{"formula": "SrPbHfTiO6", "sg": "Pmmm", "xc": "MACE-MPA-0 (machine-learned potential)", "remark": "doubtful: the cell and its end members may not have kept one structure", "energy of mixing from Sr2HfTiO6 and Pb2HfTiO6 in the P4/mmm structure [meV/atom]": -2.489}